Simulation summary

wurtzite GaN with Li on 4.17% of the cation sites and Hf on 8.33% of the cation sites, stress-free, one quasi-random Ga42Hf4Li2N48 cell / PBEsol (remark: not checked against measurements) / kt²: 2.8 %
amorphous Ga-Zn oxide (Ga:Zn = 1:2), O atom (bonded to 1 Ga and 2 Zn; 3.60 Å from the defect) at interstitial H (charge -1; as a hydroxyl; nearest metals Zn at 2.3 Å, Zn at 2.4 Å, Ga at 2.6 Å, Ga at 2.6 Å and Ga at 2.9 Å) / r²SCAN (remark: such values missed their lab check; a learned potential made the glass; metals trap two of the electrons, and in HSE06 such forms are almost never as stable as charge +1; the sign means little, as η is near 1) / ¹⁷O NMR quadrupolar coupling parameter C_Q: 4.97 MHz / η (EFG): 0.96
amorphous In-Zn oxide (In:Zn = 1:3), O atom (bonded to 2 In and 2 Zn; 2.77 Å from the defect) at an O vacancy holding two H (charge +2; as one H on metal and a hydroxyl; the missing O was bonded to 2 In and 2 Zn; nearest metals Zn at 1.8 Å, Zn at 2.3 Å, In at 2.5 Å, In at 2.6 Å and Zn at 2.8 Å) / HSE06 on r2SCAN geometries (remark: such values missed their lab check; a learned potential made the glass) / ¹⁷O NMR quadrupolar coupling parameter C_Q: 4.30 MHz
unpassivated CoO(100) surface, reaction Co(HCOO)* + HCOOH(g) → Co(HCOO)2* + H* (on O) at a top Co atom (originally bonded to 5 O), A = 1.42 nm² per surface cell / RPBE//r2SCAN+rVV10 (remark: not checked against measurements; a structure isn't fully relaxed) / ΔE of ligand uptake: -0.75 eV
bare, unpassivated (110) NiAl, Ti atom (bonded to 4 Br, and to Ni of the surface) of intact adsorbed TiBr4, surface coverage 1.08 nm⁻² / r2SCAN on r2SCAN+rVV10 geometries / ground-state partial charge on Ti from Bader analysis: 1.62 e / net Bader charge of the core-ionized titanium atom, core-hole charge included: 1.24 e / Bader electrons gained by the adsorbate upon core-hole creation (overestimates the charge transfer): 1.26
a-Si3N4 slab terminated by NH2 (4.3 nm⁻²) and NH (4.3 nm⁻²), reaction N-H* + Hf(NMe2)4 → N-Hf(NMe2)3* + HNMe2 (Hf(NMe2)4 = tetrakis(dimethylamido)hafnium) at a full inhibitor layer of butyltrihydroxysilane (bound by Si(nBu)(OH)3 + NH2* → SiC4H11O3* + NH3; 3.4 per nm²), less one molecule per cell,, slab cell with a surface area of 1.16 nm² / r2SCAN+rVV10 (remark: not checked against measurements; an unconfirmed saddle; its edge-sharing tetrahedra may be unusually reactive; one patch of a glass that a learned potential made; the reference layer relaxed to a lower form; the slab has a lower form) / apparent activation energy relative to the separated reactants: 0.13 eV / transition-state energy relative to the adsorbed state: 1.40 eV / inhibitor-induced shift in transition-state energy (inhibited minus uninhibited surface, each at its best site): 1.04 eV
amorphous InGaZnO4 generated with a cooling rate of 270 K/ps, O atom (bonded to 3 In and 1 Zn; 3.74 Å from the defect) at interstitial H (charge -1; as a hydroxyl; nearest metals In at 2.7 Å, In at 2.8 Å, Ga at 3.2 Å, In at 3.5 Å and Zn at 3.5 Å) / r²SCAN (remark: such values missed their lab check; a learned potential made the glass; it may ionize in a larger cell; metals trap two of the electrons, and in HSE06 such forms are almost never as stable as charge +1) / ¹⁷O NMR quadrupolar coupling parameter C_Q: 3.20 MHz / η (EFG): 0.56
amorphous phase of In-Ga-Zn-O with 3:1:2 cation stoichiometry, In atom (bonded to 5 O; 2.60 Å from the defect) at interstitial H (charge -1; as a hydroxyl; nearest metals Zn at 2.4 Å, Zn at 2.4 Å, Zn at 2.6 Å, In at 2.6 Å and In at 2.7 Å) / LAK on r2SCAN geometries (remark: such values missed their lab check, which had only other elements; a learned potential made the glass; it may ionize in a larger cell; metals trap two of the electrons, and in HSE06 such forms are almost never as stable as charge +1) / ¹¹⁵In NQCC (C_Q): 163 MHz
hydroxylated α-quartz SiO2(0001) (9.7 geminal silanols/nm²), etch step (*O)SiF3 + COF2(g) → *OCOF + SiF4(g) (COF2 breaking the last Si-O back bond; once the site has reacted with 1 HF), 1.44 nm² slab model / rev-vdW-DF2//r2SCAN+rVV10 (remark: not checked against measurements) / pre-reaction adsorption energy (negative = favorable): -0.21 eV / energy of reaction for infinitely separated reactants and products: -0.37 eV / energy of reaction from infinitely separated reactants to surface-bound products prior to desorption: -0.06 eV
wurtzite AlN with La on 8.33% of the cation sites, (0001) film at -2% biaxial strain, one quasi-random Al44La4N48 cell, uniform polarization reversal through the layered hexagonal structure / LDA (remark: the same calculation in r2SCAN+rVV10 missed its lab check; real films switch at far lower fields) / intrinsic E_c from the steepest slope of the path (forward): 48.0 MV/cm / intrinsic coercive field for backward switching, from the steepest slope of the energy path: 47.9 MV/cm
gas-phase reaction Hf(N(CH3)2)3Cp + Si(OH)(NH2)3 → Hf(OSi(NH2)3)(N(CH3)2)3 + CpH, second reactant: a molecular model of a silanol on nitride; surface modeled: silicon nitride / ωB97X-D3(BJ) (remark: another of the model's groups binds in the highest saddle, which may lie too low) / molar activation entropy from infinitely separated reactants along the singlet reaction path at 1 bar and 298 K: -221.6 J/(mol K) / ΔE_ZPE (singlet TS minus separated reactants): -7.6 kJ/mol
amorphous In-Ga oxide (In:Ga = 1:1), O atom (neighbours Ga at 1.84 Å (which has 4 O), In at 2.08 Å (5 O), In at 2.10 Å (5 O)), defect-free, quenched sample 3, 1 eV broadening, energy scale calibrated to ZnO's measured peak / r2SCAN with a full core hole (remark: such values missed their lab check; a learned potential made the glass) / X-ray absorption onset E_onset at the O K edge (0.25 Mb criterion): 531.87 eV / O K-edge XAS centroid (528–548 eV): 538.73 eV / energy position of peak 1 of 3 in the O K-edge X-ray absorption near-edge structure: 533.1 eV / O K-edge NEXAFS peak energy (2nd peak out of 3): 538.8 eV / O K-edge XANES peak position (peak 3 of 3): 546.6 eV
gas-phase reaction In(NHMe)3 → InH(NHMe)2 + HN=CH2 / ωB97M-V//PBE0-D3(BJ) (remark: not checked against measurements) / ΔH_298K for the reaction: 90.7 kJ/mol / Δ_rG (298 K, 1 bar): 41 kJ/mol / Δ_rG (500 K, 1 bar): 7 kJ/mol / Δ_rG (700 K, 1 bar): -28 kJ/mol
amorphous HfO2 with 6.7 OH per nm², reaction O-H* + HfCp(OMe)3 → O-Hf(OMe)3* + CpH (HfCp(OMe)3 = (cyclopentadienyl)trimethoxohafnium) at a full inhibitor layer of bis(dimethylamino)dimethylsilane (bound by SiMe2(NMe2)2 + H* → SiC4H12N* + C2H7N; 1.7 per nm²), less one molecule per cell,, 1.19 nm² cell, gas at 10 Pa / transition-state theory on optB88-vdW//r2SCAN+rVV10 (remark: not checked against measurements; a higher saddle may lie on the way; one patch of a glass that a learned potential made; with estimated vibrations) / log10(k/s⁻¹) from the adsorbed state at 250 °C: 3.7
short-circuited SrRuO3/BaTiO3/SrRuO3 (001) capacitor with a tetragonal P4mm film and SrO-terminated electrodes, 25 cation planes with TiO2 outermost, SrRuO3 (Pm-3m perovskite) strained to the film's in-plane cell, sharp-interface monodomain model / TASK on r2SCAN+rVV10 geometries (remark: the same calculation in r2SCAN+rVV10 missed its lab check; a band edge is near the Fermi level in r2SCAN+rVV10, so carriers may spill into the film; includes any change in the interface's bonding) / change in electron Schottky barrier height on polarization reversal (P away from minus toward the electrode): 1.02 eV
amorphous phase of In-Ga-Zn-O with 4:2:3 cation stoichiometry, In atom (bonded to 6 O; 3.13 Å from the defect) at an O vacancy holding two H (charge +2; as one H on metal and a hydroxyl; the missing O was bonded to 3 In; nearest metals In at 2.1 Å, In at 2.5 Å, Zn at 2.8 Å, In at 2.9 Å and Zn at 3.4 Å) / LAK on r2SCAN geometries (remark: such values missed their lab check, which had only other elements; a learned potential made the glass) / ¹¹⁵In NQCC (C_Q): -112 MHz
zeta-Nb2O5, Cu_i center / G0W0@r2SCAN + r2SCAN relaxation energies (remark: a lower state may be missing; less sure for a partly filled d or f shell; the host's gap is unsure; not converged with the cell's size; not checked against measurements) / (+/2+) level relative to the valence band maximum: 2.70 eV
TaN (P-6m2), Mo migration by the vacancy mechanism, on Ta's site, paired with a vacancy of Ta / RPBE on r2SCAN geometries (remark: the same calculation in r2SCAN missed its lab check) / Q at fixed vacancy concentration: 3.19 eV
gaseous TiF4(NH3), name: amminetetrafluorotitanium / binary-encounter-Bethe (BEB) theory on Hartree-Fock orbitals with an ωB97M-V threshold (remark: not checked against measurements; Hartree-Fock's electronic state may differ from DFT's) / total electron impact ionisation cross-section at 15 eV: 0.121 Å² / total electron impact ionisation cross-section at 20 eV: 0.904 Å² / total electron impact ionisation cross-section at 30 eV: 3.76 Å² / total electron impact ionisation cross-section at 50 eV: 6.88 Å² / total electron impact ionisation cross-section at 70 eV: 8.27 Å² / total electron impact ionisation cross-section at 100 eV: 8.96 Å²
second transition state in the aqueous cleavage of the Si-Ge bond of Si(GeH3)(OH)2-GeH3 (a cluster model of SiGe) by HF with HCl, 3 further explicit waters, etchant at 1 mol/L, its parts already together, associative path; at this point: Si-Ge breaks / ωB97M-V/SMD//B3LYP-D4 / WBI of the Si–Ge bond to the leaving group: 0.19 / IAO-derived charge of the silicon center: 1.52 e / IAO charge q(Ge) of the leaving atom: -0.36 e
Cu / RPBE (remark: not checked against measurements) / total Fermi surface area, summed over both spins: 44.2 Å⁻² / v_F (Fermi-surface average): 10.8 ×10⁵ m/s / density of states at the Fermi level: 0.313 states/(eV atom)
pristine W(110), inhibitor layer of trimethoxy(phenyl)silane (bound by SiPh(OMe)3 → SiC9H13O3* + ½ H2), slab cell with a surface area of 1.48 nm² / rev-vdW-DF2//r2SCAN+rVV10 (remark: r2SCAN+rVV10 missed its lab check on layers' densities and losses) / reaction energy per newly adsorbed molecule as the surface density rises from 0 to 0.7 molecules/nm²: -3.36 eV
O vacancy with added H near the amorphous HfO2/amorphous In3GaZn2O8 interface, in the amorphous In3GaZn2O8, 0.5 Å away from interface 2 / HSE06 (remark: one site in one model; one charge is only metastable; the glass itself may hold the carrier; the passivant doesn't stay bonded at the defect; includes a wider rearrangement of the stack; this method missed its lab check) / E(+3/+1) − E_V, with E_V of amorphous In3GaZn2O8: 2.72 eV
Pd(111) with one top-layer Pd atom replaced by O, off-site relaxation of O / r2SCAN+rVV10 on rescaled rev-vdW-DF2 geometries (remark: the same calculation in rev-vdW-DF2 missed its lab check on pure metals; metastable, as the impurity lies lower away from the site) / energy to replace one palladium atom with oxygen, using gaseous H2O minus H2 as the source and solid palladium as the sink: 2.28 eV / impurity segregation energy, E(this site) − E(same site type 4.5 Å deep): -1.04 eV